DFT results

* MgCu2SiS4 (space group Pmn21), Ta substituting for Mg, 1 in 4: DFT (PBEsol) theoretical widest gap near the Fermi level 0.923 eV, theoretical gap between filled and empty levels 0.123 eV [experiment: undoped MgCu2SiS4 (orthorhombic, Pmn21): band gap = 3.2 eV]